According to PBEsol, W2MoS6O3 [Cmmm, #65] (under an applied pressure of 1 GPa) has a longest distance from O to its first shell of neighbours of 1.881 Å and a change in volume of -1.010 %.
At the PBE+D3(BJ) level, PtNiO4 [C2/m] (-3% biaxial strain in the (100) plane) shows a longest distance from O to its first shell of neighbours of 2.007 Å and a strain normal to the (100) plane of 2.758 %.
According to PBEsol, Sr2HfTiO6 [Amm2, #38] (-0.8% biaxial strain parallel to (001)) has a longest distance from O to its first shell of neighbours of 2.048 Å and a strain normal to the (001) plane of 0.630 %.
At the r²SCAN level, MgZn4O5 [Imm2, #44] shows a longest distance from O to its first shell of neighbours of 1.980 Å.